First-principles data

HSE03 gives WMoO6 in Amm2 a calculated lowest direct bandgap of 1.724 eV.
GGA-PBEsol predicts that VWN2 in R-3m (P = 5 GPa) (remark: doubtful) has a calculated bandgap energy of 0.0 eV.